Calculated properties

Task: estimate the LDA on r²SCAN+rVV10 geometries result for a free-standing (112) slab of tetragonal (P42/nmc) ZrO2 with 8 cation layers (indexed on a 3.6 × 3.6 × 5.2 Å cell, with 3 NH3 taken up on each face per 37 Å² cell) (remark: not checked against measurements; the bare film is only metastable; it may have no barrier to the lower form; only metastable).
Answer: [E(slab + n NH3) − E(bare slab) − n E(NH3)]/n -1.339 eV